DFT results

C16H8Cl3Cu2N4S4Se4 (space group P-1, #2) was studied in r2SCAN+rVV10, where its hyperbolic window width equals 0.35 eV and its mean interband ε″ (800–2500 nm) equals 1.0.
ZrNi4Al8 (space group I4/mmm) was studied in r²SCAN, where its hyperbolic window width equals 0.00 eV and its mean interband ε″ (800–2500 nm) equals 39.
Within r²SCAN, SrCu3Si (space group P4/nmm, #129) is found to have a hyperbolic window width of 0.00 eV and a mean interband ε″ (800–2500 nm) of 15.
Within r²SCAN, MgSn (space group R-3m, #166) is found to have a hyperbolic window width of 0.81 eV and a mean interband ε″ (800–2500 nm) of 6.6.